Simulation summary

Crystal; Case; Theory; Remark; Result
F-terminated Si0.5Ge0.5(100)-(2×1) surface with one F per dimer atom; "etch step (*Si)2GeF2 + HF(g) → (*Si)GeF3 + *SiH (HF breaking the Ge-Si back bond; once the site has reacted with 1 F2), at a site where one Ge atom starts bonded to F at 1.72, F at 1.77, Si at 2.39, Si at 2.40 Å, 1.22 nm² cell"; transition-state theory on RPBE//r²SCAN+rVV10; "r2SCAN+rVV10 missed its lab check on barriers; one random arrangement of the alloy"; "log10 of the rate of crossing the barrier in s⁻¹ (from the gas at 1 Torr, per free site, 25 °C) -25.6; log10 of the rate of crossing the barrier in s⁻¹ (from the gas at 1 Torr, per free site, 250 °C) -13.4; log10 of the rate of crossing the barrier in s⁻¹ (from the gas at 1 Torr, per free site, 600 °C) -6.8"
amorphous Al2O3 film surface with an areal OH density of 7.2/nm²; "reaction MoCl5 → MoCl4* + Cl* at a full inhibitor layer of isopropanol (bound by iPrOH + OH* → C3H7O* + H2O; 3.6 per nm²), less one molecule per cell,, 1.11 nm² cell, gas at 10 Pa"; transition-state theory on HSE06-D3(BJ)//r²SCAN+rVV10; "not checked against measurements; a product has no bond to the surface, and might desorb; a surface atom is drawn up, over an unknown barrier; from a constrained structure, not a true saddle; one patch of a glass that a learned potential made; other bonds change too; the product can fall back, so it assumes a further step that takes 1 s; the slab has a lower form; with estimated vibrations"; "log10 of the net rate per site in s⁻¹, ignoring competing reactions (250 °C) 4.1; log10 of the net rate per site in s⁻¹, ignoring competing reactions (400 °C) 1.3; log10 of the net rate per site in s⁻¹, ignoring competing reactions (550 °C) -1.5"
gas-phase reaction [InH2I]2 → 2 InH2I; -; CCSD(T)//PBE0-D3(BJ); not checked against measurements; dissociation enthalpy at 298 K 110.2 kJ/mol
amorphous Al2O3/amorphous InGaZnO4 heterostructure; "Zn atom (bonded to 4 O at 1.91 to 2.21 Å; 3.9 Å from the defect's centre; 1.8 Å into the amorphous InGaZnO4 from the interface) at an O vacancy with added 2 H (charge +4; 1.8 Å into the amorphous InGaZnO4 from the interface) in a stack"; HSE06 ΔSCF; "atoms' shifts narrowly missed their lab check; one small model of the interface; includes a wider rearrangement of the stack; atoms move off their sites; the passivant doesn't stay bonded at the defect; the defect has rebonded away from its first site"; core-level Zn 2p binding-energy shift (relative to the mean line inside the amorphous InGaZnO4 without the defect) 1.18 eV
a-Si3N4 with 4.3 NH2/nm² and 4.3 NH/nm²; "reaction [C6H5S]* + HfCl4 → Cl* + [C6H5S]HfCl3 at a full inhibitor layer of benzenethiol (bound by PhSH + NH2* → C6H5S* + NH3; 3.4 per nm²), 1.16 nm² cell, gas at 10 Pa"; transition-state theory on ωB97M-V//r²SCAN+rVV10; "not checked against measurements; its edge-sharing tetrahedra may be unusually reactive; one patch of a glass that a learned potential made; the slab has a lower form; with estimated vibrations"; "log10 of the net rate per site in s⁻¹, ignoring competing reactions (150 °C) -21.3; log10 of the net rate per site in s⁻¹, ignoring competing reactions (250 °C) -17.6; log10 of the net rate per site in s⁻¹, ignoring competing reactions (350 °C) -15.0"
gas-phase reaction B(OtBu)3 + H2S → B(OtBu)2(SH) + tBuOH; -; transition-state theory on ωB97M(2)//PBE0-D3(BJ); "not checked against measurements; the barrier from the reactants' complex may be much higher"; "log10 of the rate per molecule in s⁻¹ under 100 Pa of the co-reactant (200 °C) -11.6; log10 of the rate per molecule in s⁻¹ under 100 Pa of the co-reactant (300 °C) -9.2; log10 of the rate per molecule in s⁻¹ under 100 Pa of the co-reactant (400 °C) -7.5"
I⁻ formation from gas-phase ScI by electron attachment with loss of atomic Sc; -; r²SCAN-D4//ωB97X-D3(BJ); "not checked against measurements; a ground state's spin is unsure"; thermochemical threshold energy at 0 K 0.55 eV
gas-phase dissociative electron attachment e⁻ + Li(MeCp) → Li + MeCp⁻; -; CCSD(T)//ωB97X-D3(BJ); not checked against measurements; thermochemical threshold energy at 0 K 1.90 eV